With transition-state theory on HSE06-D3(BJ)//r²SCAN+rVV10 with a ωB97M-V cluster correction, we obtain for the etch step (*O)SiF3 + HBr(g) → *OH + SiBrF3(g) (HBr breaking the last Si-O back bond; once the site has reacted with 2 HF) on amorphous SiO2 with 4.1 OH per nm² (at the Si that starts bonded to F at 1.56, F at 1.57, F at 1.57 and O at 1.60 Å, whose 1.60 Å bond breaks, 1.45 nm² cell) (remark: r2SCAN+rVV10 missed its lab check on barriers; a lower path may exist; one patch of a glass that a learned potential made; one site of one small amorphous model; the surface is metastable, as it has a lower form) a log₁₀[r(1 Torr, 25 °C)/s⁻¹] for reaction from the gas phase (r per free site) of -15.2, a log₁₀[r(1 Torr, 250 °C)/s⁻¹] for reaction from the gas phase (r per free site) of -7.9, a log₁₀[r(1 Torr, 600 °C)/s⁻¹] for reaction from the gas phase (r per free site) of -3.9, a log₁₀ of the surface reaction rate constant k (s⁻¹) from the adsorbed state at 25 °C of -11.4, a log₁₀ of the surface reaction rate constant k (s⁻¹) from the adsorbed state at 250 °C of -1.5 and a log₁₀ of the surface reaction rate constant k (s⁻¹) from the adsorbed state at 600 °C of 3.7.
Calculations on the reaction H2(g) + Cl* → H* + HCl(g) (exchange with a surface group; the two bonds swap partners) at a surface Si atom on Cl-terminated Si(001)-(2×1) under −3.0% in-plane strain (A = 2.22 nm² per surface cell) with transition-state theory on rev-vdW-DF2//r²SCAN+rVV10 (remark: not checked against measurements) yield a log10 of the gas-surface reaction rate in s⁻¹ per free site at a reactant gas pressure of 1 Torr and 400 °C of -11.0, a log10 of the gas-surface reaction rate in s⁻¹ per free site at a reactant gas pressure of 1 Torr and 600 °C of -7.5, a log10 of the gas-surface reaction rate in s⁻¹ per free site at a reactant gas pressure of 1 Torr and 800 °C of -5.3 and a log10 of the gas-surface reaction rate in s⁻¹ per free site at a reactant gas pressure of 1 Torr and 1000 °C of -3.8.
With transition-state theory on rev-vdW-DF2//r²SCAN+rVV10, we obtain for the reaction SiCl2(g) + H* → SiHCl2* (insertion in a surface bond) at a surface Si atom on H-passivated Si0.5Ge0.5(001)-(2×1) strained to the Si lattice constant (−2.0%) (A = 2.36 nm² per surface cell) (remark: not checked against measurements; one random arrangement of the alloy) a log10 of the gas-surface reaction rate in s⁻¹ per free site at a reactant gas pressure of 1 Torr and 400 °C of 0.0, a log10 of the gas-surface reaction rate in s⁻¹ per free site at a reactant gas pressure of 1 Torr and 600 °C of 0.4, a log10 of the gas-surface reaction rate in s⁻¹ per free site at a reactant gas pressure of 1 Torr and 800 °C of 0.6, a log10 of the gas-surface reaction rate in s⁻¹ per free site at a reactant gas pressure of 1 Torr and 1000 °C of 0.8, a log10 k (s⁻¹) for barrier crossing from the adsorbed state, 400 °C of 7.3 and a log10 k (s⁻¹) for barrier crossing from the adsorbed state, 600 °C of 8.4.